Calculated properties

With DFT-HSE06, we obtain for C_i near the SiO2/4H-SiC(0001) and (000-1) interfaces (structure model 3) (1.9 Å inside 4H-SiC at interface 1 with SiO2 (Si face, (0001)), bonds to 1 C plus 2 Si in the +2 charge state and to 4 Si in the -2 charge state) (remark: one site in one model; the defect moves or rebonds away from this site; its depth differs with its charge) a total spin magnetization in charge state -1 of 1 Bohr magnetons, a closest-neighbor bond length of the C atom, to Si, charge state -1 of 1.854 angstrom, a q_IAO(C), charge state -1 of -1.06 e and a largest local magnetic moment by Hirshfeld analysis, on C, charge state -1 of 0.47 Bohr magnetons.
With DFT-HSE06, we obtain for interstitial H near the interface of SiO2 on relaxed Si0.75Ge0.25(001) (0.2 Å into Si0.75Ge0.25 from interface 1, Si coordination 2 (charge +1) and 1 (charge -1)) (remark: one site in one model) a total spin magnetization in charge state +1 of 0.00 Bohr magnetons, a closest-neighbor bond length of the H atom, to Si, charge state +1 of 1.614 angstrom and a q_IAO(H), charge state +1 of -0.19 e.